At the PBE+U level, MgGdCu5 [Pnma, No. 62] shows a magnetic moment of 0.00 μB per atom. According to r2SCAN meta-GGA, manganese phosphorus trisulfide [C2/m, No. 12] (remark: not the ground state) has a magnetic moment of 1.00 μB per atom. According to r2SCAN meta-GGA, Rb4CrPtF12 [R-3m] has a magnetic moment of 0.11 μB per atom. At the TPSS level, Na4Fe3ZnAs4 [Pmm2] (+1% uniaxial strain along [100]) shows a magnetic moment of 0.69 μB per atom. According to r2SCAN+D3(BJ)-ATM, Nb4VN5 [I4/mmm, No. 139] has a magnetic moment of 0.17 μB per atom. At the DFT (PBEsol) level, CdMnGeO4 [Imma, No. 74] (biaxial ε∥ = -1.2%, (001) plane) shows a magnetic moment of 0.00 μB per atom. At the DFT (PBEsol) level, MnCoAs [P4/nmm, No. 129] (+2% equibiaxial strain in (001), other strain components zero) shows a magnetic moment of 1.06 μB per atom. According to RPBE, beta-iron monoboride has a magnetic moment of 0.60 μB per atom. Experiment gives it a saturation moment per atom of 0.56 μB (FeB type, bulk magnetic measurements). At the r2SCAN meta-GGA level, TaFe2 [Fd-3m, No. 227] shows a magnetic moment of 1.37 μB per atom. According to DFT (PBEsol), HfVO4 [P-421m] (spins ferromagnetic) has a magnetic moment of 0.17 μB per atom. According to DFT (PBE), MnZnP4 [P21/c, No. 14] has a magnetic moment of 0.00 μB per atom. According to DFT (PBE), Mn3Co3Pt2 [P4mm, No. 99] (-2.4% uniaxial strain parallel to [110]) (remark: not the ground state) has a magnetic moment of 2.05 μB per atom. At the DFT (PBEsol) level, Li2Cu2MoS4 [I-42m, No. 121] shows a magnetic moment of 0.21 μB per atom. At the PBE+U level, PbNbVO6 [R3, No. 146] shows a magnetic moment of 0.00 μB per atom. At the vdW-DF level, FePtNi6 [Cmcm, No. 63] shows a magnetic moment of 0.85 μB per atom. At the r2SCAN meta-GGA level, VCuBr2F [P2/m, No. 10] (at 10 GPa) shows a magnetic moment of 0.60 μB per atom.